bismuth sulfide iodide (BiSI) (P3m1) was studied in r2SCAN+D3(BJ), where its max. Γ phonon freq. (computed cell) equals 240.2 1/cm.

MgCd5Te6 (Pm) was studied in MACE-MPA-0 (machine-learned potential), where its max. Γ phonon freq. (computed cell) equals 223.2 1/cm and its mixing enthalpy with respect to R3m MgTe and R3m CdTe equals 2.904 meV/atom.

Within PBEsol, Ge1 Se4 Sr2 (P2₁/m) is found to have a max. Γ phonon freq. (computed cell) of 290.7 1/cm.

Within PBEsol, In2GaPSb2 (Cm) is found to have a max. Γ phonon freq. (computed cell) of 333.6 1/cm.

Within HSE06, Ca1 Ge1 Mg1 (P4/nmm) is found to have a max. Γ phonon freq. (computed cell) of 306.4 1/cm.

Ge1 Mg2 O6 Si1 (C2/m) was studied in r2SCAN, where its max. Γ phonon freq. (computed cell) equals 792.5 1/cm and its mixing enthalpy with respect to Cmcm MgSiO₃ and Cmcm MgGeO₃ equals 9.359 meV/atom.

La7 Se12 Y1 (C2) was studied in r2SCAN, where its max. Γ phonon freq. (computed cell) equals 202.3 1/cm and its mixing enthalpy with respect to Fddd La₂Se₃ and Fddd Y₂Se₃ equals -0.284 meV/atom.

Mg2 S1 Se3 Zn2 (Pc) was studied in PBEsol, where its max. Γ phonon freq. (computed cell) equals 335.2 1/cm and its mixing enthalpy with respect to Pna21 MgZnS₂ and Pna21 MgZnSe₂ equals 1.366 meV/atom.

Within PET-OMat-S (machine-learned potential), Al3 Ba1 In1 (F222) is found to have a max. Γ phonon freq. (computed cell) of 318.4 1/cm.

Within HSE06+D3, Br1 H8 I1 N2 (P4mm) is found to have a max. Γ phonon freq. (computed cell) of 3292 1/cm and a mixing enthalpy with respect to P4/nmm H₄NI and P4/nmm H₄NBr of 4.108 meV/atom.

disilicon dinitride oxide (Si₂N₂O) (Cc) was studied in r2SCAN, where its max. Γ phonon freq. (computed cell) equals 1011 1/cm.

Within r2SCAN+D3(BJ), Cl4 S1 Sc4 Se3 (Fmm2) is found to have a max. Γ phonon freq. (computed cell) of 330.4 1/cm and a mixing enthalpy with respect to Pmmn ScSCl and Pmmn ScSeCl of 3.582 meV/atom.

Br5 I1 K2 Th1 (Cm) was studied in HSE06+D3(BJ), where its max. Γ phonon freq. (computed cell) equals 180.8 1/cm and its mixing enthalpy with respect to P-31m K₂ThI₆ and P-31m K₂ThBr₆ equals 0.736 meV/atom.

Al2 Cr1 N3 (C2/m) was studied in PBEsol, where its max. Γ phonon freq. (computed cell) equals 714.6 1/cm and its maximum site-projected spin moment equals 2.295 μB.

Al1 Ga3 P4 (I-42m) was studied in PBEsol, where its max. Γ phonon freq. (computed cell) equals 438.5 1/cm.

Within PBEsol+D3(BJ), Sr2CaMgO4 (I-4m2) is found to have a max. Γ phonon freq. (computed cell) of 431.7 1/cm.

Cs1 Cu1 Te1 (P2₁/m) was studied in r2SCAN, where its max. Γ phonon freq. (computed cell) equals 283.6 1/cm.

Within PET-OMat-S (machine-learned potential), Ta1 V5 (C2/m) is found to have a max. Γ phonon freq. (computed cell) of 249.6 1/cm.

Bi4 Ge1 In4 Sn3 (Cm) was studied in PBEsol (remark: doubtful: the cells may differ in a second way, such as a distortion that only some of them made, so their differences needn't come from the stated change), where its max. Γ phonon freq. (computed cell) equals 108.6 1/cm and its mixing enthalpy with respect to I4mm InSnBi and I4mm InGeBi equals 4.311 meV/atom.

Within r2SCAN, O12 Sc6 Te1 (R-3) is found to have a max. Γ phonon freq. (computed cell) of 755.8 1/cm.

F7 K1 Lu1 Y1 (Amm2) was studied in r2SCAN+D3(BJ), where its max. Γ phonon freq. (computed cell) equals 535.0 1/cm.

Within r2SCAN, Al2 Cu1 Ga2 In1 O8 (Imm2) is found to have a max. Γ phonon freq. (computed cell) of 761.4 1/cm and a mixing enthalpy with respect to F-43m CuInAl₄O₈ and F-43m CuInGa₄O₈ of 3.020 meV/atom.

Within LDA, Pb6SeSTe4 (C2/m) is found to have a max. Γ phonon freq. (computed cell) of 169.0 1/cm and a mixing enthalpy with respect to P-3m1 Pb₃SeTe₂ and P-3m1 Pb₃STe₂ of 0.901 meV/atom.

Within HSE06+D3(BJ), NICl (P-1) is found to have a max. Γ phonon freq. (computed cell) of 2462 1/cm.